{"compound": "CrMo2CN2", "space_group": "P-6m2", "system": "(11-20) surface, 5.6 Å film", "method": "PET-OMat-S (machine-learned potential)", "surface energy per unit area [J m-2]": 2.52}
{"compound": "TiVO3", "space_group": "R3c", "method": "OFR2", "remark": "not the ground state; doubtful: it includes the strain energy of another functional's geometry", "V₂O₃–Ti₂O₃ mixing energy (R-3c endmembers as reference) [meV atom⁻¹]": -26.18}
{"compound": "Cs₂TlTiCl₆", "space_group": "Fm-3m", "system": "point defect Ru(Ti), 1 in 4", "method": "DFT (r2SCAN)", "remark": "doubtful", "net μ_spin per cell [μ_B]": 2}
{"compound": "Cu2HgSnSe2Te2", "space_group": "C2", "system": "Br substituting for Se, 1 in 8", "method": "DFT (r2SCAN)", "substitution energy E_sub [eV]": 0.24}
{"compound": "hexagonal K3Bi", "space_group": "P63/mmc", "system": "(0001) surface, 5.4 Å film", "method": "DFT (r2SCAN)", "EA [eV]": 1.70}
{"compound": "ScPdAg", "space_group": "Cmcm", "system": "neutral Ag-on-Pd antisite, 36-atom cell", "method": "DFT (r2SCAN)", "density of states within about 0.4 eV of the Fermi energy [states/eV per atom]": 0.463}
{"compound": "ordered Cs₀.₅Rb₀.₅HCl₂", "space_group": "I422", "method": "DFT (PBEsol)", "B0 [GPa]": 13}
{"compound": "ordered Mg₀.₅Hg₀.₅Se", "space_group": "P1", "system": "point defect Au(Hg) (site 2 of 2), 12.5% Au", "method": "DFT (PBEsol)", "net μ_spin per cell [μ_B]": 1, "largest local magnetic moment (spin contribution) [μ_B]": 0.245}